Within ωB97M-V/SMD//B3LYP-D4, the H₃O⁺-promoted hydrolysis of the Si–N bond of the Si3N4 model cluster Si(NHSiH₃)(NH₂)₂-NHSiH₃ in water (with 3 extra explicit water molecules and 1 M etchant, via an associative route) (remark: this method missed its lab check; probably overstates the barrier, as another protonated group would leave first; ωB97M-V's Si-N barriers are far below those from measured etch rates) is found to have a Gibbs energy barrier at 25 °C (largest rise from the reactants or any minimum reached first) of 66.8 kJ/mol and a log10 of the Eyring rate per bond in s⁻¹ (25 °C, 1 mol/L of etchant) of 1.1. Within rev-vdW-DF2//r2SCAN+rVV10, HfCl4 adsorbed on a full inhibitor layer of benzenethiol (bound by PhSH → C6H5* + S* + ½ H2; 1.9 per nm²) on clean (0001) facet of Ru (1.57 nm² surface unit cell) (remark: not checked against measurements; the inhibitors move aside, over an unknown barrier) is found to have a molecular adsorption energy (negative if bound) of -0.43 eV. An O atom (bonded to 3 Ga; 3.63 Å from the defect) at an O vacancy (charge 0; the missing O was bonded to 3 Ga; nearest metals Ga at 1.5 Å, Ga at 1.9 Å, Ga at 2.5 Å, Ga at 3.1 Å and Ga at 3.5 Å) in amorphous Ga-Zn-O with Ga:Zn = 5:1 was studied in r2SCAN (remark: not checked against measurements; a learned potential made the glass; with the core hole its sign may differ), where its initial-state O 1s binding-energy shift (relative to its element's mean in the defect-free film) equals -0.59 eV and its initial-state O 1s binding-energy shift (relative to the same atom without the defect) equals -0.16 eV. the gas-phase reaction HfCpCl3 + Si(OCH3)(OSiH3)3 → Hf(CH3O)CpCl2 + SiCl(OSiH3)3 (second reactant: a molecular model of a methoxy group; surface modeled: silica) was studied in ωB97X-D3(BJ), where its reaction entropy at 298 K and 1 bar equals 3.9 J/(mol K) and its zero-point contribution to the reaction enthalpy equals -2.3 kJ/mol. Within rev-vdW-DF2//r2SCAN+rVV10, the etch step HF(g) → F (on 1 In) + H (on 1 O) (HF splitting its H-F bond, starting over In and O) on a-InGaZnO₄ surface, OH coverage 6.9 nm⁻² (surface unit cell of 1.16 nm²) (remark: not checked against measurements; one patch of a glass that a learned potential made; the surface is metastable, as it has a lower form) is found to have an adsorption energy before reaction (negative if bound) of -0.57 eV and a reaction energy (from the separated reactants to the product) of -0.73 eV. gaseous ZrCp(NMe2) (name: (cyclopentadienyl)(dimethylamido)zirconium) was studied in ωB97M-V//ωB97X-D3(BJ) (remark: the singlet is spin-contaminated, so the true gap is probably about twice this), where its electronic energy of the singlet relative to the triplet equals 0.09 eV. Within r2SCAN+rVV10, a single In atom adsorbed on clean GaN(10-10) (unreacted adsorbed state) (remark: this method missed its lab check) is found to have a binding energy against the free atom (positive if bound) of 2.32 eV. Within r2SCAN, a single SnSe sheet adopting the SnS crystal structure (at +2% strain along the zigzag axis with the other axis held, in a form with the cell's two metals shifted opposite ways, on the polar form's lattice) (remark: not checked against measurements) is found to have an energy relative to the polar form of 86.28 meV per 4-atom cell. An O atom (bonded to 1 In and 3 Zn; 3.82 Å from the defect) at interstitial H (charge -1; as a hydroxyl; nearest metals Zn at 2.3 Å, Zn at 2.4 Å, Zn at 2.5 Å, Zn at 2.7 Å and Zn at 2.9 Å) in amorphous In-Zn-O with In:Zn = 1:3 was studied in HSE06 on r2SCAN geometries (remark: such values missed their lab check; a learned potential made the glass; it may ionize in a larger cell; metals trap two of the electrons, and in HSE06 such forms are almost never as stable as charge +1; includes a lasting rearrangement of the glass), where its quadrupole coupling C_Q of ¹⁷O equals -2.56 MHz. Within PBE0-D3(BJ)//ωB97X-D3(BJ), the gas-phase ion-pair formation e⁻ + Te(iPr)Cl → TeCl⁻ + iPr⁺ + e⁻ (remark: not checked against measurements) is found to have a thermochemical threshold energy at 0 K of 7.16 eV. Pd on Ni's site in B2 NiAl (space group Pm-3m) was studied in r2SCAN (remark: not checked against measurements), where its relaxation volume equals 5.4 Å³, its slope of the formation energy with tensile biaxial strain in the (001) plane equals -43 meV/% and its slope of the formation energy with tensile strain under uniaxial stress along [100] equals -13 meV/%. monoclinic Hf₀.₅Zr₀.₅O₂, space group P21/c, with Si substituted on 18.8% of the cation sublattice (zero stress, one Hf₁₃Zr₁₃Si₆O₆₄ special quasirandom structure (SQS)) was studied in r2SCAN+rVV10 (remark: the monoclinic phase is strongly distorted), where its effective coordination number of Si equals 4.8, its mean bond length of Si equals 1.740 Å, its effective coordination number of Hf equals 6.2, its mean bond length of Hf equals 2.104 Å, its effective coordination number of Zr equals 6.2 and its mean bond length of Zr equals 2.112 Å. the reaction Rh(C2H4)2Cp(g) + 2 Al(C2H5)3(g) → RhAl(s) + Al(C2H5)2Cp(g) + 5 C2H4(g) + C2H6(g) + H2(g) was studied in RPBE//rev-vdW-DF2 (remark: this method missed its lab check, putting depositions too far uphill), where its electronic reaction energy equals -0.71 eV, its reaction free energy with each gas at 1 bar (200 °C) equals -4.28 eV, its reaction free energy with each gas at 1 bar (300 °C) equals -4.94 eV and its reaction free energy with each gas at 1 bar (400 °C) equals -5.58 eV. Within r2SCAN ΔSCF on r2SCAN+rVV10 geometries, a C atom (bonded to 3 H and O) of intact adsorbed MeOH on bare monoclinic ZrO2(-111) (coverage 0.75 per nm²) (remark: not checked against measurements) is found to have a core-level C 1s binding-energy shift (relative to C bonded to 3 H and O in gaseous MeOH) of -0.80 eV, an initial-state part of the C 1s shift (relative to C bonded to 3 H and O in gaseous MeOH) of 0.77 eV and a final-state (screening) part of the C 1s shift (relative to C bonded to 3 H and O in gaseous MeOH) of -1.57 eV. Within LAK + Boltzmann transport, Si-terminated fluorite CoSi2(111) with a flat, clean surface (cleavage plane chosen to leave the surface layer 0.77 Å above the adjacent (Co) layer, 147 Å² in-plane cell) (remark: the same calculation in r2SCAN missed its lab check on pure metals) is found to have a diffuseness 1 - p of electron scattering (share of drift momentum lost, 0 if specular) of 0.298, an added resistivity times thickness per surface of a thick film of 5.68 μΩ cm nm, a diffuseness 1 - p of electron scattering (share of drift momentum lost, 0 if specular) (before relaxation) of 0.299 and an added resistivity times thickness per surface of a thick film (if it were fully diffuse) of 19.05 μΩ cm nm. the gas-phase dissociation LaHCl2 → LaHCl + Cl was studied in CCSD(T)//ωB97X-D3(BJ) (remark: not checked against measurements), where its bond dissociation energy at 0 K equals 5.29 eV. Al substituting for Si at the coincidence interface of C54 TiSi2(001) with Si-terminated 3C-SiC(111) (substituting on the most compressed Si site, one solute atom per 0.59 nm², matched at 3:7 surface cells, rotated by 10.7°, SiC strained by 1.6% and 1%, with a the shortest axis and c the longest) was studied in r2SCAN (remark: not checked against measurements; an idealized interface, with no sites tried inside the SiC), where its segregation energy from a substitutional site in bulk TiSi2 (negative if bound) equals -0.33 eV. A surface Cu atom (bonded to 9 Cu, and to Hf of the adsorbate; 0.2 Å below the adsorbate-free surface's top heavy atom) beside intact adsorbed HfCl4 on uncovered (111) face of copper (areal coverage of 1.14 per square nanometer) was studied in r2SCAN ΔSCF on r2SCAN+rVV10 geometries (remark: its lab check passed, but had no case like this), where its core-level Cu 2p3/2 binding energy (from the Fermi level, calibrated to one measured line) equals 933.23 eV, its core-level Cu 2p3/2 binding-energy shift (relative to the substrate's own line) equals 0.42 eV, its initial-state part of the Cu 2p3/2 shift (relative to the substrate's own line) equals 0.67 eV and its final-state (screening) part of the Cu 2p3/2 shift (relative to the substrate's own line) equals -0.25 eV. Within HSE06 ΔSCF, a C atom (bonded to 3 Si at 1.78 to 1.79 Å; 0.0 Å from the defect's centre; 0.9 Å into the 4H-SiC from the interface at the C face (000-1) of 4H-SiC) at a C dangling bond (backed by three Si) (charge -1; 0.9 Å into the 4H-SiC from the interface at the C face (000-1) of 4H-SiC) in a stack of SiO₂ on the polar planes of SiC (4H polytype, model 4) (remark: atoms' shifts narrowly missed their lab check; one small model of the interface) is found to have a core-level C 1s binding-energy shift (relative to the mean line inside the 4H-SiC without the defect) of -2.11 eV. Within LAK ΔSCF on r2SCAN geometries, an O atom (of a hydroxyl; neighbours In at 2.11 Å (which has 5 O), In at 2.25 Å (5 O), In at 2.31 Å (6 O); H at 0.989 Å; 0.99 Å from the defect) at interstitial H (charge +1; as a hydroxyl; nearest metals In at 2.5 Å, In at 2.6 Å, Ga at 2.6 Å, In at 2.6 Å and In at 2.7 Å) in amorphous In-Ga-O with In:Ga = 2:1 (remark: a learned potential made the glass; without the cell's charged background, about 0.2 eV higher per unit of positive charge) is found to have a core-level O 1s binding-energy shift (relative to its element's mean in the defect-free film) of 2.02 eV. the gas-phase dissociation AlH(tBu) → AlH + tBu was studied in r2SCAN-D4//ωB97X-D3(BJ) (remark: not checked against measurements), where its bond dissociation energy at 0 K equals 1.47 eV. Within scalar-relativistic r2SCAN, an isolated pair of neutral Sb and La atoms (lowest electronic state found) is found to have a highest occupied orbital energy (2.4 Å apart) of -3.53 eV and a highest occupied orbital energy (2.6 Å apart) of -3.79 eV. Within ωB97M-V/SMD//B3LYP-D4 with 12 explicit outer waters, [ZrF(OH)₂(H₂O)₄]⁺ in aqueous solution (spin singlet, pentagonal-bipyramidal coordination) is found to have a total intrinsic atomic orbital charge on the outer waters of 0.39 e. monoclinic (P21/c) ZrO₂ where Y and Si occupy 6.25% and 3.12% of the cation sites and compensating vacancies occupy 1.56% of the O sites (zero stress, one Zr₂₉Y₂SiO₆₃ special quasirandom structure (SQS)) was studied in r2SCAN+rVV10 (remark: not checked against measurements), where its Hill bulk modulus equals 195 GPa and its Hill shear modulus equals 74 GPa. Randomly distributed O interstitials in hexagonal Ti (space group P6₃/mmc) (defect-to-lattice-site ratio 12.0:100) was studied in r2SCAN on PBEsol geometries, where its rough share of the projected density of states at the Fermi level (on Ti) equals 100 % and its rough share of the projected density of states at the Fermi level (on O) equals 0.0 %. Cd solute atom at an Hf lattice site near the I2 SF on (0001) of hexagonal Hf (space group P6₃/mmc) was studied in r2SCAN, where its distance from Cd to its nearest atom (on the site nearest the fault plane) equals 3.166 Å, its distance from Cd to its nearest atom (far from the fault) equals 3.134 Å and its relaxation volume (far from the fault) equals -2.4 Å³. Within ωB97M-V/SMD//B3LYP-D4, the second transition state in the aqueous cleavage of the Si-O bond of Si(NH2)(OH)2-OSiH3 (a cluster model of silicon oxynitride) by F⁻ (3 further explicit waters, etchant at 1 mol/L, associative path; at this point: Si-O breaks) is found to have a Si-O Wiberg bond order (bond to the leaving group) of 0.14, an intrinsic atomic orbital charge on the central Si of 1.92 e and an intrinsic atomic orbital charge on the leaving O of -1.06 e. the fifth transition state in the aqueous cleavage of the Ge-O bond of Ge(OH)F2-OGe(OH)3 (a cluster model of GeO2) by H3PO4 (3 further explicit waters, etchant at 1 mol/L, associative path; at this point: Ge-O breaks) was studied in B3LYP-D4/C-PCM, where its Ge-O distance (bond to the leaving group) equals 2.869 Å and its magnitude of the imaginary frequency equals 41 cm-1. the coherent interface of Cu(111) with Ru(0001) (1:1 surface unit cells, twist angle 0°, in-plane strain in Ru of -6.5% and -6.5%) was studied in r2SCAN+rVV10 (remark: not checked against measurements; an idealized interface; the partner is strained, as a thick film wouldn't be; a lower structure may exist; the partner has distorted), where its work of cleaving inside the Cu, leaving its interfacial layer attached equals 3.60 J/m². Within HSE06, Ru on Al's site in α-Al2O3 (space group R-3c) (with the pure elements as reservoirs) (remark: a hybrid suits this metal reservoir poorly; not checked against measurements) is found to have a formation energy with Fermi level in mid gap of 6.39 eV, a most stable charge with Fermi level in mid gap of 0.00 e, a formation energy with Fermi level at valence band top (charge +2) of 2.32 eV, a formation energy with Fermi level at valence band top (charge +1) of 3.71 eV, a formation energy with Fermi level at valence band top (charge 0) of 6.39 eV and a formation energy with Fermi level at valence band top (charge -1) of 10.75 eV. Within r2SCAN with spin–orbit coupling + Boltzmann transport with a constant mean free path, NiRhP (space group P-62m) (r2SCAN structure) (remark: the same calculation in r2SCAN missed its lab check; the mean Hall coefficient's sign depends on the scattering that is assumed) is found to have an ordinary weak-field Hall coefficient at 295 K (negative if electron-like) (field along a) of 5.14 ×10⁻¹⁰ m³/C, an ordinary weak-field Hall coefficient at 295 K (negative if electron-like) (field along c) of 1.61 ×10⁻¹⁰ m³/C and an ordinary weak-field Hall coefficient at 295 K (negative if electron-like) (averaged over directions) of 3.97 ×10⁻¹⁰ m³/C. the reaction MoBr4(g) + 1/2 Si2H6(g) → Mo(s) + SiBr4(g) + 3/2 H2(g) was studied in RPBE//rev-vdW-DF2 (remark: this method missed its lab check, putting depositions too far uphill), where its electronic reaction energy equals -1.65 eV, its reaction free energy with each gas at 1 bar (200 °C) equals -1.96 eV, its reaction free energy with each gas at 1 bar (300 °C) equals -2.01 eV and its reaction free energy with each gas at 1 bar (400 °C) equals -2.07 eV.